DFT results

When WSn2S4Se2 in P-6m2 (on the lattice of WMo2S4Se2) is calculated with r2SCAN+D3(BJ), the mean distance to the nearest neighbour is 2.496 Å and the mean distance from the Sn site to its 6 nearest neighbours is 2.488 Å. When LaMn2 in Fd-3m (on the lattice of LaAl2) is calculated with r2SCAN, the mean distance to the nearest neighbour is 3.040 Å and the mean distance from the Mn site to its 6 nearest neighbours is 2.875 Å. When Mn4GaPb3 in R3 (on the lattice of Mn4GaGe3) is calculated with r2SCAN, the mean distance to the nearest neighbour is 2.471 Å and the mean distance from the Pb site to its 13 nearest neighbours is 2.766 Å. When CdInAlSe4 in I-4 (on the lattice of MgInAlSe4) is calculated with HSE06, the mean distance to the nearest neighbour is 2.457 Å and the mean distance from the Cd site to its 4 nearest neighbours is 2.652 Å.